DFT results

- Si dangling bond (backed by three O) with added F near the interface of SiO2 on Si(001) under 1.5% biaxial tension, at a depth of 3.6 Å in amorphous SiO<sub>2</sub> from interface 2: DFT-HSE06 (remark: one site in one model; the site was built around H, so may be tight; a lower structure may be missing; not checked against measurements) passivation energy E<sub>pass</sub> vs. molecular F<sub>2</sub> (E<sub>F</sub> = E<sub>v</sub> + E<sub>g</sub>/2 of Si, exothermic if negative) -6.16 eV, HF passivation energy E<sub>pass</sub> with 1/2 H<sub>2</sub> evolved (E<sub>F</sub> = E<sub>v</sub> + E<sub>g</sub>/2 of Si, exothermic if negative) -3.25 eV
- C replacing O, plus added F, near the interface of an amorphous HfO<sub>2</sub> layer on amorphous InGaZnO<sub>4</sub>, at a depth of 6.1 Å in amorphous InGaZnO<sub>4</sub> from interface 1: DFT-r2SCAN (remark: one site in one model; includes a wider rearrangement of the stack; an unsure charge correction; not checked against measurements) energy of reaction for passivation, atoms referenced to F<sub>2</sub> molecules, Fermi energy at midgap of a-InGaZnO<sub>4</sub> (negative = exothermic) -3.29 eV, defect passivation energy using HF precursor, 1/2 H<sub>2</sub> released, mid-gap Fermi level of amorphous InGaZnO<sub>4</sub> (negative = energy released) -0.47 eV
- V_O + F near the interface of m-HfO<sub>2</sub>(001) on amorphous SiO<sub>2</sub>, m-HfO<sub>2</sub> side of interface 1, defect-interface separation 0.7 Å: DFT-HSE06 (remark: one site in one model; not checked against measurements) passivation reaction energy (negative if exothermic) exchanging atoms with F2 molecules (Fermi level at mid-gap of monoclinic HfO2) -4.93 eV, passivation reaction energy (negative if exothermic) from HF, releasing 1/2 H2 (Fermi level at mid-gap of monoclinic HfO2) -2.02 eV
- complex of one sulfur vacancy and 2 fluorine atoms near the interface of amorphous Al<sub>2</sub>O<sub>3</sub> on single-layer MoS<sub>2</sub>, at a depth of 1.5 Å in single-layer MoS<sub>2</sub> from interface 1: HSE06+D3(BJ) (remark: one site in one model; includes a wider rearrangement of the stack; its depth differs with its charge; not checked against measurements) passivation reaction energy (negative if exothermic) exchanging atoms with F<sub>2</sub> molecules at a Fermi level at mid-gap of monolayer MoS<sub>2</sub> -6.31 eV, passivation reaction energy (negative if exothermic) from 2 HF, releasing H2 (Fermi level at mid-gap of monolayer MoS2) -0.50 eV
- Si dangling bond (backed by one Ge, one O and one Si) with added F near the interface of SiO2 on Si0.5Ge0.5(001) strained to Si, at a depth of 0.7 Å in the Si<sub>0.5</sub>Ge<sub>0.5</sub> from interface 2: HISS (remark: one site in one model; the site was built around H, so may be tight; a lower structure may be missing; not checked against measurements) reaction energy ΔE of passivation by atom exchange with F<sub>2</sub> molecules, for a Fermi level in the middle of the Si<sub>0.5</sub>Ge<sub>0.5</sub> band gap (ΔE < 0 if exothermic) -5.06 eV, HF-based passivation reaction energy with 1/2 H<sub>2</sub> by-product (negative if exothermic), Fermi energy at mid-gap of Si<sub>0.5</sub>Ge<sub>0.5</sub> -2.02 eV